First-principles data

crystal, symmetry, case, functional, remark, result
InAlO₃, "R3, #146", "neutral vacancy on the In sublattice (V_In) (3-fold site), 40 atoms/cell", LDA, -, net magnetic moment of the simulation cell (spin only) 3 μ_B; maximum local spin moment 0.581 μ_B
PdAu₂Al₆, "C2/m, #12", "neutral vacancy on the Au sublattice (V_Au), 45-atom supercell, elemental reference states", PET-OMat-S (machine-learned potential), -, defect formation enthalpy ΔH_f 2.48 eV
LaVN₂, "P3₁21, #152", -, PET-OMat-S (machine-learned potential), -, C44 57.67 GPa; Voigt-Reuss-Hill Poisson ratio ν_VRH 0.308; aggregate compressional wave velocity V_P 5.801 km/s; transverse acoustic velocity v_T in polycrystalline form 3.055 km/s; Debye temperature from elastic constants 412.2 K
Sr2PtH4, I4/mmm, "neutral Pt interstitial, 35-atom cell, from the pure elements", r²SCAN, -, defect formation enthalpy ΔH_f -0.29 eV
PbSnSSe, "P2₁/m, #11", "(010) face, film thickness 8.4 Å", LDA, -, valence band maximum below the vacuum level 4.95 eV
ordered Ta₁.₅Nb₁.₅GaN, "Cm, #8", -, r²SCAN, -, transverse acoustic velocity v_T in polycrystalline form 3.024 km/s; Debye temperature from elastic constants 413.6 K
SrLa3Zn2, P4/mmm, "Cu substituting for Zn, 1 in 8", BEEF-vdW, doubtful: it includes the strain energy of another functional's geometry, substitutional energy 0.40 eV
NiTa2O6, P42/mnm, "(001) surface, 9.0 Å film", HSEsol, -, magnetic moment 0.22 μB/atom
Sc₃Al₂As₃Se₃, "Pmm2, #25", -, GGA-PBEsol, -, electron band mass 0.69 m_e
MgAg₃, "C2/m, #12", "neutral vacancy on the Ag sublattice (V_Ag) (site 1 of 3), in the silver-rich limit, using a cell of 32 atoms", vdW-DF-C09, doubtful: it includes the strain energy of another functional's geometry, defect formation enthalpy ΔH_f 1.28 eV
ordered Mg₀.₂₅Zn₀.₇₅Se, "P4̄3m, #215", "neutral vacancy on the Zn sublattice (V_Zn), 32-atom supercell, elemental reference states", PET-OMat-S (machine-learned potential), -, defect formation enthalpy ΔH_f 3.43 eV
Pt₃Pd₇, "P1̄, #2", -, r2SCAN+SOC, -, N(E) within ~0.4 eV of E_F 1.494 states/eV per atom